First-principles data

AuTiZn₂ (Fm3̄m) | PET-OMAD-S (machine-learned potential) (remark: without LO-TO splitting) | highest-frequency Γ mode without LO–TO splitting 246 cm⁻¹
Li₂O₃Zr (Cmmm), (010) surface, 19.0-Å-thick slab | vdW-DF-cx (remark: doubtful: it includes the strain energy of another functional's geometry) | surface energy σ 0.79 J/m2
Ba3ScBi2O9 (P-3m1) | optB88-vdW | density of states within about 0.4 eV of the Fermi energy 0.104 states/eV per atom
Au₂Ca₂Cu (Immm), (100) surface, 6.3-Å-thick slab | TM | vacuum work function 3.35 eV